compound & space group & system & method & remark & result \\
\hline
La$_5$SnTe$_4$ & I4/m & (100) facet, slab thickness = 10.2 Å & r²SCAN+SOC & doubtful & density of states within about 0.2 eV of the Fermi level 0.502 states/eV per atom \\
V$_8$AlGe$_2$ & C2/m & (001) facet, slab thickness = 16.8 Å & r²SCAN & - & density of states within about 0.2 eV of the Fermi level 0.843 states/eV per atom \\
Ca3Ga4Al2 & C2/m & (010) surface, 6.6 Å film & r²SCAN+SOC & - & density of states within about 0.2 eV of the Fermi level 0.486 states/eV per atom \\
Mg$_3$TiNi$_4$ & P4/mmm & (110) facet, slab thickness = 10.5 Å & HSE06 & - & density of states within about 0.2 eV of the Fermi level 0.446 states/eV per atom \\
AgCu6 & Immm & - & r²SCAN & - & density of states within about 0.2 eV of the Fermi level 0.267 states/eV per atom \\
Ca2BiAs & P4/mmm & (110) surface, 10.0 Å film & PBEsol & doubtful & density of states within about 0.2 eV of the Fermi level 0.800 states/eV per atom \\
Sr$_2$O$_5$I & C2 & (001) facet, slab thickness = 5.6 Å & r²SCAN & - & density of states within about 0.2 eV of the Fermi level 0.594 states/eV per atom \\
Pt$_2$PdSe$_6$ & P$\bar{3}$1m & - & rev-vdW-DF2 & - & density of states within about 0.2 eV of the Fermi level 0.301 states/eV per atom \\
TaIr$_2$ & - & (010) film, ~12 Å thick & MS-B86bl & - & density of states within about 0.2 eV of the Fermi level 0.619 states/eV per atom \\
La$_3$RhSe$_2$ & I4/mmm & - & HSE06 & - & density of states within about 0.2 eV of the Fermi level 0.547 states/eV per atom \\
NiHfAs$_2$ & P4/nmm & (100) facet, slab thickness = 9.5 Å & HISS & - & density of states within about 0.2 eV of the Fermi level 0.323 states/eV per atom \\
Sc$_5$Ru$_4$Ga & P4/mmm & (110) facet, slab thickness = 9.1 Å & vdW-DF2 & - & density of states within about 0.2 eV of the Fermi level 0.821 states/eV per atom \\
HfCoSi & I4/mmm & - & r²SCAN+rVV10 & - & density of states within about 0.2 eV of the Fermi level 0.547 states/eV per atom \\
Cr$_5$Mn & - & (100) film, t$_{film}$ ≈ 13 Å, surface ∥ parent {100}_cubic, outermost Cr → Fe & r²SCAN & doubtful & density of states within about 0.2 eV of the Fermi level 0.504 states/eV per atom; largest spin moment on one atom 3.306 μB \\
Mo3N2 & R-3m & (10-11) surface, 7.3 Å film & mBEEF & - & density of states within about 0.2 eV of the Fermi level 0.516 states/eV per atom \\
MnNi$_2$ & - & (001) film, t$_{film}$ ≈ 11 Å, surface ∥ parent {100}_cubic, outermost Mn → Fe & BEEF-vdW & - & density of states within about 0.2 eV of the Fermi level 0.769 states/eV per atom; spin polarisation near the Fermi level -29.23 %; largest spin moment on one atom 3.294 μB \\
ScAs (scandium arsenide) & - & (001) film, ~14 Å thick & N12-SX & - & density of states within about 0.2 eV of the Fermi level 0.067 states/eV per atom \\
Mn2Fe3Ni2 & C2/m & (100) surface, 9.9 Å film & PBEsol & not the ground state; doubtful & density of states within about 0.2 eV of the Fermi level 1.389 states/eV per atom; spin polarisation near the Fermi level -4.63 %; largest spin moment on one atom 2.619 μB \\
VSnO2 & R-3m & (11-20) surface, 7.6 Å film & r²SCAN & - & density of states within about 0.2 eV of the Fermi level 0.308 states/eV per atom; largest spin moment on one atom 1.935 μB \\
VRh$_3$Ga$_2$ & P4/mmm & (110) facet, slab thickness = 6.0 Å & PBEsol & - & density of states within about 0.2 eV of the Fermi level 0.756 states/eV per atom \\
ZrPdAg & I4mm & (100) facet, slab thickness = 8.7 Å & r²SCAN+SOC & - & density of states within about 0.2 eV of the Fermi level 0.857 states/eV per atom \\
Hf$_2$VPt & P4/mmm & (110) facet, slab thickness = 4.6 Å & PBEsol & - & density of states within about 0.2 eV of the Fermi level 1.289 states/eV per atom \\
Y3CuAl5 & - & (10-10) film, about 12 Å thick (on the ordered crystal's own axes), with Lu for the outermost Y & r²SCAN & - & density of states within about 0.2 eV of the Fermi level 0.408 states/eV per atom \\
GdGa$_2$ & P6/mmm & - & r²SCAN & - & density of states within about 0.2 eV of the Fermi level 0.370 states/eV per atom; mean Fermi velocity 6.305 10⁵ m/s; spin polarisation near the Fermi level -8.86 %; largest spin moment on one atom 6.875 μB \\
La$_2$YRhPd$_2$Sn$_3$ & Amm2 & (010) facet, slab thickness = 6.5 Å & r²SCAN & - & density of states within about 0.2 eV of the Fermi level 0.685 states/eV per atom \\
CaNiAl & Pbcm & (010) surface, 3.7 Å film & r²SCAN & - & density of states within about 0.2 eV of the Fermi level 0.653 states/eV per atom \\
Y$_3$Ni$_2$Zn & P4/mmm & (101) facet, slab thickness = 6.5 Å & r²SCAN & - & density of states within about 0.2 eV of the Fermi level 0.851 states/eV per atom \\
Mg$_2$InBi & Pmmn & (100) facet, slab thickness = 10.6 Å & vdW-DF3-opt1 & doubtful: the cells may differ in a second way, such as a distortion that only some of them made, so their differences needn't come from the stated change & density of states within about 0.2 eV of the Fermi level 0.428 states/eV per atom \\
Nb5W4Mo & P4/mmm & (101) surface, 12.6 Å film & r²SCAN+SOC & - & density of states within about 0.2 eV of the Fermi level 0.731 states/eV per atom \\
Ti$_2$VMo$_2$ & R$\bar{3}$m & (0001) facet, slab thickness = 18.0 Å & PBEsol & - & density of states within about 0.2 eV of the Fermi level 1.230 states/eV per atom \\
LaPtGe$_3$ & I4mm & (100) facet, slab thickness = 4.5 Å & r²SCAN+SOC & - & density of states within about 0.2 eV of the Fermi level 0.436 states/eV per atom \\
Sc3Zn2Ga & P-3m1 & (11-20) surface, 9.3 Å film & LDA & - & density of states within about 0.2 eV of the Fermi level 1.091 states/eV per atom \\